Formula	Symmetry	Functional	Shear modulus [GPa]	Young's modulus [GPa]
CrMnOsAl	F-43m	r²SCAN	60	158